{"compound": "Mg2Co3MnS8", "space_group": "R-3m", "method": "r2SCAN meta-GGA", "plasma energy ħω_p [eV]": 1.47, "root mean square (RMS) electron velocity on the Fermi surface [×10⁵ m/s]": 2.55, "figure of merit ρ0λ [×10⁻¹⁶ Ω m²]": 64.5, "smallest principal plasma frequency [eV]": 1.28, "Drude plasma energy (maximum over directions) [eV]": 1.78, "ρλ product along the best axis [×10⁻¹⁶ Ω m²]": 46.9}
{"compound": "La2Pt3SnSi4", "space_group": "P-4m2", "method": "r2SCAN meta-GGA", "lightness in the CIE L*a*b* color space": 75, "CIELAB a*": -1, "CIE b*": 1, "colour coordinate C* (CIELAB)": 2}